Computed values

Formula  Symmetry  Case  Functional  Atomic volume [A^3/atom]
Sr2Sc2O5  P4/mmm, tetragonal  -3% uniaxial strain along [100]  DFT-r2SCAN  14.5
Zr2Ti4GeAs2  Amm2  -  DFT-r2SCAN  17.7
Ni3GeSi2  Pmm2  -  DFT (LDA)  11.4
Na5H4F  R-3m, rhombohedral  +0.5% biaxial strain in the (0001) plane  DFT-HSE06  13.7